Computed values

* stepped H-terminated 4H-SiC(000$\bar{1}$) surface with bilayer-high steps, reaction CH4(g) + H* → CH3* + H2(g) (exchange with a surface group; the two bonds swap partners) at a surface Si atom at a step's edge, 2.62 nm² surface cell: r2SCAN+rVV10 ZPE shift of the forward reaction barrier, from the adsorbed state -0.10 eV, ZPE(TS) − ZPE(separated reactants) -0.07 eV, ΔE$_{ZPE}$ of adsorption, prior to reaction 0.03 eV, ΔZPE of reaction (separated reactants → separated products) -0.17 eV
* MoCl$_{4}$* + B* → MoCl$_{3}$* + BCl* on Mo(110): rev-vdW-DF2 (remark: further bonds break past the saddle) breaking Mo-Cl bond distance at the TS 3.39 angstrom, Cl-B separation at the saddle point for the nascent bond 1.85 angstrom, imaginary frequency of the transition state (magnitude, rigid slab) 51 cm-1, net QTAIM charge on the adsorbate in the transition state -1.92 e, ZPE difference between transition state and initial state -0.02 eV
* oxygen-vacancy–hydrogen complex near the interface of an amorphous Al$_{2}$O$_{3}$ film on amorphous InGa$_{3}$Zn$_{2}$O$_{8}$, a-InGa$_{3}$Zn$_{2}$O$_{8}$ side of interface 1, d = 2.6 Å: hybrid DFT (HSE06) (remark: one site in one model; the passivant doesn't stay bonded at the defect) spin-only total magnetic moment of the supercell, charge state +3 0.00 μB, H–O bond length, the shortest bond of the H atom, in charge state +3 0.968 angstrom, atomic charge of H in the intrinsic atomic orbital basis, charge state +3 0.38 e
* CHF$_{2}$ elimination from gaseous CF$_{3}$CF$_{2}$CHF$_{2}$⁺ yielding C$_{2}$F$_{5}$⁺, parent molecule: 1,1,1,2,2,3,3-heptafluoropropane: ωB97M-V//ωB97X-D3(BJ) (remark: not checked against measurements) dissociation energy at 0 K 1.35 eV
* splitting of Ru(PF$_{2}$)$_{2}$(PF$_{3}$)* into co-products Ru(PF$_{2}$)(PF$_{3}$)* and PF$_{2}$* on the (0001) face of ruthenium: r2SCAN+rVV10//rev-vdW-DF2 (remark: the same calculation in rev-vdW-DF2 missed its lab check; a ligand is bound by another atom than usual) forward barrier E$_{a}$,fwd, referenced to the adsorbed reactant 0.98 eV
* bare Cu(111), reaction Mo(MeCp)(CO)2(NO) → C8H6MoNO3* + H* (by C-H scission; Mo(MeCp)(CO)2(NO) = dicarbonyl(methylcyclopentadienyl)(nitrosyl)molybdenum), 0.88 nm² cell: optB88-vdW//r2SCAN+rVV10 (remark: r2SCAN+rVV10 missed its lab check on barriers; a lower path may exist) transition-state energy relative to the adsorbed state 1.59 eV, TS energy relative to separated reactants 0.79 eV
* reaction TaO(OH)$_{2}$(g) + e⁻ → TaO(OH)⁺(g) + OH⁻(g) + e⁻: CCSD(T)//ωB97X-D3(BJ) (remark: not checked against measurements) thermodynamic threshold energy at 0 K 11.32 eV
* an intermediate of the gas-phase ligand exchange MoO2Br2 + BH3 → MoH(O)2Br + BH2Br, singlet, with both the old and the new bonds: PBE0-D3(BJ)//ωB97X-D3(BJ) (remark: not checked against measurements) relative enthalpy ΔH at 298 K (isolated reactants taken as zero) -60.5 kJ/mol
* MgF$_{2}$(110) slab, reaction MgCl2* → Mg vacancy + MgCl2(g) at a top Mg atom (originally bonded to 5 F), 1.58 nm² surface cell: RPBE//r2SCAN+rVV10 (remark: not checked against measurements; a state may be metastable) etch product desorption energy 2.41 eV
* [NbOCl(OH)4]2− in water, distorted octahedral structure, 2S + 1 = 1: ωB97M-V/SMD//B3LYP-D4 with no outer waters WBO(Nb–Cl) 0.20, Nb–O(oxo) Wiberg bond order 1.70, min. Nb–O(hydroxo) Wiberg bond order (WBO) 0.61, maximum Nb–OH Wiberg bond index 0.72
* a-InGaZnO$_{4}$, Ga atom (bonded to 6 O at 1.92 to 2.23 Å), pristine, quenched model 6: r2SCAN with semicore states (remark: such values missed their lab check; a learned potential made the glass) gallium-71 quadrupolar coupling C_Q 12.2 MHz
* ion-pair production in the gas phase (e + BFBr$_{2}$ → BFBr⁺ + Br⁻ + e): PBE0-D3(BJ)//ωB97X-D3(BJ) (remark: not checked against measurements) thermodynamic threshold energy at 0 K 8.81 eV
* wurtzite Al0.75Sc0.25N with Ga on 16.7% of the cation sites, stress-free, one quasi-random Al28Sc12Ga8N48 cell: r2SCAN+rVV10 effective coordination number of N 3.8, average first-shell bond length of N 1.939 angstrom
* gas-phase reaction cyclo[C(CH3)(SiI3)CHCHCHCH] → cyclo[C(CH3)(SiI2)CHCHCHCH] + I: a collision-limit estimate on ωB97M(2)//PBE0-D3(BJ) with Lindemann falloff (remark: not checked against measurements) log10 of the upper limit to the rate constant in s⁻¹ at 300 °C in 100 Pa of N$_{2}$ -9.6
* CH$_{3}$CH* dissociation into CH$_{3}$* and CH* on the Ni/Si-terminated NiSi(111) surface: harmonic transition-state theory on rev-vdW-DF2 (remark: this method missed its lab check on barriers) log10 of the forward rate constant in s⁻¹ at 200 °C -7.3, log10 of the forward rate constant in s⁻¹ at 300 °C -3.8, log10 of the forward rate constant in s⁻¹ at 400 °C -1.3, log10 of the site-normalized backward rate constant in s⁻¹ at unit coverages, 300 °C -8.7
* a-SiO$_{2}$ slab with 4.1 surface OH per nm², reaction [C5H13O2Si]* + Mo(PhEt)2 → [C5H13O2Si]Mo(PhEt)* + PhEt (Mo(PhEt)2 = bis(ethylbenzene)molybdenum) at a full inhibitor layer of trimethoxy(propyl)silane (bound by Si(nPr)(OMe)3 + H* → SiC5H13O2* + CH4O; 2.8 per nm²), less one molecule per cell,, 1.45 nm² supercell, gas pressure 10 Pa: transition-state theory on rev-vdW-DF2//r2SCAN+rVV10 (remark: not checked against measurements; from a constrained structure, not a true saddle; one patch of a glass that a learned potential made; the constraint may raise the top; the slab has a lower form; with estimated vibrations) log10(k/s⁻¹) from the adsorbed state at 250 °C -15.1
* substitutional Ru on one Al site 2.8 Å below the Al-terminated RuAl(100) surface: r2SCAN+rVV10 on rescaled rev-vdW-DF2 geometries (remark: the same calculation in rev-vdW-DF2 missed its lab check on pure metals; magnetic, but relaxed without spin) Ru_Al defect formation energy with chemical potentials from solid Ru and solid Al 2.52 eV
* amorphous In-Ga-Zn-O (In:Ga:Zn = 2:2:1), O atom (bonded to 1 In, 1 Ga and 2 Zn at 1.87 to 2.47 Å), pristine, quenched model 4: r2SCAN with semicore states (remark: such values missed their lab check; a learned potential made the glass) C_Q(¹⁷O) 3.83 MHz
* gaseous Rh(EtCp)(C2H4)2, name: (ethylcyclopentadienyl)bis(ethylene)rhodium: r2SCAN-D4//ωB97X-D3(BJ) (remark: not checked against measurements; the ion is at best metastable) adiabatic electron affinity (AEA) -0.02 eV, vertical detachment energy (VDE) of the anion 0.51 eV
* initially bare Ir(111), after adsorbing 15.7 H per nm², removal of one surface atom as IrH(g), 0.76 nm² cell: RPBE//r2SCAN+rVV10 (remark: not checked against measurements; an upper bound) lowest removal energy found among the sites, with any ligands supplied by the surface 6.02 eV
* hafnon (hafnium silicate), substitutional arsenic impurity at the oxygen site: DD-RSH-CAM (remark: this method missed its lab check on levels) ZPL energy for hole capture by the -1 charge state 5.42 eV, Franck-Condon shift d$_{FC}$ for capture of a hole by a center of charge -1 1.09 eV, average phonon energy for hole capture in charge state -1 67 meV, lower bound on the Huang–Rhys factor S for hole capture in charge state -1 16.4, classical barrier height E$_{b}$ for nonradiative h⁺ capture at q = -1 4.29 eV, luminescence band maximum for radiative capture of a hole by the defect with charge -1 4.33 eV
* substrate-free HfO$_{2}$ film with a thickness of 3 cation layers, cut parallel to the (111) plane of the polar Pca21 crystal, unpassivated film, lattice optimized in the film plane, pre-relaxation areas, c is the polar axis: one-shot HSE06 on r2SCAN+rVV10 orbitals and geometries (remark: not checked against measurements) polymorph energy of the bulk from which the slab was cut, measured from the monoclinic (P21/c) bulk 71.9 meV per cation
* gas-phase reaction FeCp(SiH3)(CO)2 → Fe(SiH3)(CO)2 + Cp: a collision-limit estimate on r2SCAN-D4//PBE0-D3(BJ) (remark: not checked against measurements; a ground state's spin is unsure) log10 of an upper bound on the high-pressure rate constant in s⁻¹ at 200 °C -25.3, log10 of an upper bound on the high-pressure rate constant in s⁻¹ at 300 °C -17.2, log10 of an upper bound on the high-pressure rate constant in s⁻¹ at 400 °C -11.5
* 180°-twisted (antiparallel) HfSe$_{2}$ bilayer whose stacking slides from AbC AcB to AbC BaC, in-plane lattice strained +2% along both axes, site letters run upward, cations lowercase and anions uppercase: r2SCAN+rVV10 (remark: this method missed its lab check) shear domain wall width (Frenkel-Kontorova model) 4.61 nm